{"compound": "Ag2GaRb3S4", "space_group": "P2_1/c", "method": "r²SCAN+rVV10", "E_form [eV atom⁻¹]": -0.95}
{"compound": "CoMn3N4", "space_group": "I4/mmm", "method": "r2SCAN meta-GGA", "E_form [eV atom⁻¹]": -0.39}
{"compound": "CoNi4W2", "space_group": "C2/m", "method": "r2SCAN meta-GGA", "E_form [eV atom⁻¹]": 0.03}
{"compound": "Li2PdAg2", "space_group": "R-3m", "method": "rev-vdW-DF2", "E_form [eV atom⁻¹]": -0.24}
{"compound": "Ca2MgTe3", "space_group": "P-3m1", "method": "r²SCAN+rVV10", "E_form [eV atom⁻¹]": -1.60}
{"compound": "AsO5V", "space_group": "P4/n", "method": "r²SCAN+rVV10", "E_form [eV atom⁻¹]": -1.90}
{"compound": "LiMgCoNiGe2", "space_group": "Pmm2", "method": "r2SCAN meta-GGA", "E_form [eV atom⁻¹]": -0.28}
{"compound": "B6Be4O12S", "space_group": "P6_3mc", "method": "r2SCAN meta-GGA", "E_form [eV atom⁻¹]": -2.50}
{"compound": "Ga2NY4", "space_group": "I4/mmm", "method": "r2SCAN meta-GGA", "E_form [eV atom⁻¹]": -0.94}
{"compound": "Cu3La3Sb4", "space_group": "I-43d", "method": "r2SCAN meta-GGA", "E_form [eV atom⁻¹]": -0.95}
{"compound": "C-type Dy2O3", "method": "r2SCAN meta-GGA", "E_form [eV atom⁻¹]": -3.91, "expt.": "formation enthalpy = -1863.2 kJ/mol, or -3.8622 eV/atom (cubic, 298 K)"}
{"compound": "CdZnSeS", "space_group": "P3m1", "method": "r²SCAN+rVV10", "E_form [eV atom⁻¹]": -0.79}